First-principles data

When an adsorbed Mo cluster of 4 atoms on alpha-cristobalite SiO₂ (101) having 4.9 NH₂ sites per nm² (minimum-energy piled-up or vertical arrangement) is calculated with r2SCAN+rVV10 (remark: the surface is metastable, as it has a lower form), the closest Mo···Mo contact within the cluster is 2.17 angstrom, the nearest-neighbor distance to a surface N atom is 2.26 angstrom, the qB(cluster) is 0.00 e, the net Hirshfeld spin moment of the cluster is 0.0 Bohr magnetons and the energy to detach the cluster from the support with its shape held frozen (positive if bound) is 2.94 eV.

When a 4-atom Mo cluster on bare β-Mo2N(001) (lowest heaped or upright form) is calculated with DFT-PBEsol, the closest Mo···Mo contact within the cluster is 2.33 angstrom, the nearest-neighbor distance to a surface N atom is 2.08 angstrom, the qB(cluster) is 0.35 e, the net Hirshfeld spin moment of the cluster is 0.0 Bohr magnetons and the energy to detach the cluster from the support with its shape held frozen (positive if bound) is 10.41 eV.

We ran r2SCAN+rVV10 on a 3-atom Mo cluster on Ru(0001), with a full layer of H in fcc hollows (putative ground state, reactive adsorption included) (remark: it reacts with the surface, and a lower structure may well be missing) and found that its closest Mo···Mo contact within the cluster is 2.42 angstrom, its nearest-neighbor distance to a surface H atom is 1.87 angstrom, its qB(cluster) is 2.56 e, its net Hirshfeld spin moment of the cluster is 0.0 Bohr magnetons and its energy to detach the cluster from the support with its shape held frozen (positive if bound) is 11.61 eV.

When the α-Al₂O₃(0001)-supported Mo_6 cluster (bare support) (minimum-energy piled-up or vertical arrangement) is calculated with r2SCAN+rVV10, the closest Mo···Mo contact within the cluster is 2.36 angstrom, the nearest-neighbor distance to a surface O atom is 2.15 angstrom, the qB(cluster) is 0.64 e, the net Hirshfeld spin moment of the cluster is 1.8 Bohr magnetons and the energy to detach the cluster from the support with its shape held frozen (positive if bound) is 7.41 eV.

When an adsorbed molybdenum cluster of 5 atoms on single-layer MoSe₂ (lowest-energy structure lying parallel to the surface) is calculated with r2SCAN+rVV10 (remark: the flat form isn't level), the closest Mo···Mo contact within the cluster is 2.07 angstrom, the nearest-neighbor distance to a surface Se atom is 2.43 angstrom, the qB(cluster) is 1.33 e, the net Hirshfeld spin moment of the cluster is 0.1 Bohr magnetons and the energy to detach the cluster from the support with its shape held frozen (positive if bound) is 4.20 eV.

When the α-MoO₃(010)-supported Mo_4 cluster (bare support) (minimum-energy piled-up or vertical arrangement) is calculated with r2SCAN+rVV10 (remark: an atom lies within the surface; the program warned about an electronic state), the closest Mo···Mo contact within the cluster is 2.36 angstrom, the nearest-neighbor distance to a surface O atom is 1.94 angstrom, the qB(cluster) is 4.89 e, the net Hirshfeld spin moment of the cluster is 1.1 Bohr magnetons and the energy to detach the cluster from the support with its shape held frozen (positive if bound) is 14.60 eV.

When a 2-atom Mo cluster on β-Si₃N₄(101̄0) with 4.5 NH₂ and 4.5 NH per nm² (lowest-energy structure lying parallel to the surface) is calculated with r2SCAN+rVV10 (remark: may include a change of the surface itself; the flat form isn't level), the closest Mo···Mo contact within the cluster is 2.02 angstrom, the nearest-neighbor distance to a surface N atom is 2.38 angstrom, the qB(cluster) is 0.09 e, the net Hirshfeld spin moment of the cluster is 0.2 Bohr magnetons and the energy to detach the cluster from the support with its shape held frozen (positive if bound) is 1.66 eV.

We ran r2SCAN+rVV10 on an adsorbed molybdenum cluster of 3 atoms on single-layer WSe₂ (minimum-energy piled-up or vertical arrangement) and found that its closest Mo···Mo contact within the cluster is 2.08 angstrom, its nearest-neighbor distance to a surface Se atom is 2.50 angstrom, its qB(cluster) is 0.62 e, its net Hirshfeld spin moment of the cluster is 1.2 Bohr magnetons and its energy to detach the cluster from the support with its shape held frozen (positive if bound) is 2.46 eV.

We ran r2SCAN+rVV10 on a 5-atom Mo cluster on monolayer WS2 (lowest heaped or upright form) and found that its closest Mo···Mo contact within the cluster is 2.25 angstrom, its nearest-neighbor distance to a surface S atom is 2.28 angstrom, its qB(cluster) is 1.57 e, its net Hirshfeld spin moment of the cluster is 0.1 Bohr magnetons and its energy to detach the cluster from the support with its shape held frozen (positive if bound) is 4.75 eV.

We ran r2SCAN+rVV10 on graphene with an adsorbed Mo_2 cluster (minimum-energy piled-up or vertical arrangement) and found that its closest Mo···Mo contact within the cluster is 2.03 angstrom, its nearest-neighbor distance to a surface C atom is 2.56 angstrom, its qB(cluster) is 0.26 e, its net Hirshfeld spin moment of the cluster is 0.4 Bohr magnetons and its energy to detach the cluster from the support with its shape held frozen (positive if bound) is 0.55 eV.

We ran r2SCAN+rVV10 on Mo_6 on ML 1T-HfS₂ (minimum-energy piled-up or vertical arrangement) and found that its closest Mo···Mo contact within the cluster is 2.38 angstrom, its nearest-neighbor distance to a surface S atom is 2.28 angstrom, its qB(cluster) is 2.18 e, its net Hirshfeld spin moment of the cluster is 1.5 Bohr magnetons and its energy to detach the cluster from the support with its shape held frozen (positive if bound) is 8.38 eV.

When Mo6 cluster adsorbed on the bare theta-TaN(0001) surface with Ta termination (lowest-energy structure lying parallel to the surface) is calculated with DFT-PBEsol, the closest Mo···Mo contact within the cluster is 2.26 angstrom, the nearest-neighbor distance to a surface Ta atom is 2.51 angstrom, the qB(cluster) is -1.58 e, the net Hirshfeld spin moment of the cluster is 0.0 Bohr magnetons and the energy to detach the cluster from the support with its shape held frozen (positive if bound) is 21.52 eV.

We ran r2SCAN+rVV10 on a 6-atom Mo cluster on bare C54-TiSi2(001) (minimum-energy piled-up or vertical arrangement) (remark: the thin slab distorts; the surface is metastable, as it has a lower form) and found that its closest Mo···Mo contact within the cluster is 2.42 angstrom, its nearest-neighbor distance to a surface Si atom is 2.38 angstrom, its qB(cluster) is -0.48 e, its net Hirshfeld spin moment of the cluster is 1.0 Bohr magnetons and its energy to detach the cluster from the support with its shape held frozen (positive if bound) is 17.59 eV.

When a 3-atom Mo cluster on bare GaN(10-10) (lowest heaped or upright form) is calculated with r2SCAN+rVV10, the closest Mo···Mo contact within the cluster is 2.17 angstrom, the nearest-neighbor distance to a surface N atom is 2.18 angstrom, the qB(cluster) is 0.99 e, the net Hirshfeld spin moment of the cluster is 0.1 Bohr magnetons and the energy to detach the cluster from the support with its shape held frozen (positive if bound) is 5.85 eV.

We ran r2SCAN+rVV10 on a 3-atom Mo cluster on monolayer h-BN (lowest flat-lying form) and found that its closest Mo···Mo contact within the cluster is 2.21 angstrom, its nearest-neighbor distance to a surface N atom is 2.27 angstrom, its qB(cluster) is 0.63 e, its net Hirshfeld spin moment of the cluster is 1.8 Bohr magnetons and its energy to detach the cluster from the support with its shape held frozen (positive if bound) is 1.74 eV.

We ran r2SCAN+rVV10 on Mo cluster with 6 atoms on Ag(111) (lowest-energy structure lying parallel to the surface) (remark: the program warned about an electronic state) and found that its closest Mo···Mo contact within the cluster is 2.14 angstrom, its nearest-neighbor distance to a surface Ag atom is 2.77 angstrom, its qB(cluster) is 1.13 e, its net Hirshfeld spin moment of the cluster is 0.1 Bohr magnetons and its energy to detach the cluster from the support with its shape held frozen (positive if bound) is 8.74 eV.

When Mo_2 on a bare (110)-oriented rutile TiO₂ substrate (lowest-energy structure lying parallel to the surface) is calculated with r2SCAN+rVV10 (remark: depends on the slab's thickness), the closest Mo···Mo contact within the cluster is 2.36 angstrom, the nearest-neighbor distance to a surface O atom is 1.98 angstrom, the qB(cluster) is 1.33 e, the net Hirshfeld spin moment of the cluster is 0.1 Bohr magnetons and the energy to detach the cluster from the support with its shape held frozen (positive if bound) is 4.33 eV.

We ran r2SCAN+rVV10 on Mo cluster with 2 atoms on H-covered Si(110), at one H per top Si atom (putative ground state, reactive adsorption included) (remark: it reacts with the surface, and a lower structure may well be missing) and found that its closest Mo···Mo contact within the cluster is 2.24 angstrom, its nearest-neighbor distance to a surface H atom is 1.70 angstrom, its net Hirshfeld spin moment of the cluster is 0.0 Bohr magnetons and its energy to detach the cluster from the support with its shape held frozen (positive if bound) is 4.32 eV.

When Mo cluster with 2 atoms on Pt(111) (lowest-energy structure lying parallel to the surface) is calculated with r2SCAN+rVV10 (remark: the program warned about an electronic state), the closest Mo···Mo contact within the cluster is 2.18 angstrom, the nearest-neighbor distance to a surface Pt atom is 2.42 angstrom, the qB(cluster) is 1.42 e, the net Hirshfeld spin moment of the cluster is 0.0 Bohr magnetons and the energy to detach the cluster from the support with its shape held frozen (positive if bound) is 6.92 eV.

We ran r2SCAN+rVV10 on Mo4 cluster adsorbed on clean TiN(100) (lowest-energy structure lying parallel to the surface) and found that its closest Mo···Mo contact within the cluster is 2.41 angstrom, its nearest-neighbor distance to a surface N atom is 1.99 angstrom, its qB(cluster) is 0.23 e, its net Hirshfeld spin moment of the cluster is 2.8 Bohr magnetons and its energy to detach the cluster from the support with its shape held frozen (positive if bound) is 8.88 eV.

We ran DFT-PBEsol on Mo cluster with 3 atoms on Rh(111) (lowest-energy structure lying parallel to the surface) and found that its closest Mo···Mo contact within the cluster is 2.42 angstrom, its nearest-neighbor distance to a surface Rh atom is 2.48 angstrom, its qB(cluster) is 1.29 e, its net Hirshfeld spin moment of the cluster is 0.0 Bohr magnetons and its energy to detach the cluster from the support with its shape held frozen (positive if bound) is 11.82 eV.